Formula	Space group	Theory	Remark	Result
rhombohedral Cl₆PdZn	R3	r²SCAN+rVV10	-	formation energy -0.93 eV per atom
rhombohedral H₆O₁₀S₂Sr	R3̄	r²SCAN+rVV10	-	net magnetic moment 0.00 μB per atom
orthorhombic LiO₃Sb	Fddd	HSE06	-	net magnetic moment 0.00 μB per atom
tetragonal ordered Zr₀.₅Ti₀.₅O₂	I4₁/amd	PBE	-	net magnetic moment 0.00 μB per atom
La2MgZrO6	P21/c	r2SCAN	-	density 6.13 g/cm³; energy above competing phases 4 meV/atom; cohesive energy 6.83 eV/atom
hexagonal Ba₃RhSe₅	P6₃/mcm	r2SCAN	-	share of Se p in the states at the Fermi level 89 %
monoclinic CoLi₄Mn₃O₈	C2/m	r²SCAN+U	-	formation energy -2.02 eV per atom
hexagonal Bi₃Y₅	P6₃/mcm	r2SCAN	the magnetic order is undecided	largest atomic moment 0.28 μB; magnetisation 0.06 T; size of the spin polarisation at Fermi level 11 %; lead of parallel spins over the best other order 3 meV per magnetic atom
monoclinic ordered Rb₀.₇₅Li₀.₂₅Sn	P2₁	HSE06	-	calculated band gap 1.37 eV
LiEuTe	Pnma	PBE	-	largest atomic moment 7.11 μB; magnetisation 1.18 T; size of the spin polarisation at Fermi level 98 %; lead of parallel spins over the best other order 55 meV per magnetic atom
monoclinic CuO₅PV	Cc	r²SCAN+rVV10	-	formation energy -2.17 eV per atom
tetragonal B₄Ir₄Pb	P4₂/n	PBE	-	shear modulus 69 GPa; Young's modulus 188 GPa